Computed values

| Crystal | Space group | Case | Functional | Remark | Surface energy per unit area [J m⁻²] |
|---|---|---|---|---|---|
| Tl3SbS3 | R3m | (11-23) surface | r2SCAN+rVV10 | - | 0.30 |
| Cu2Ta4O11 | R-3c | (01-12) surface | r2SCAN+U | perhaps lowered by a distortion | 0.88 |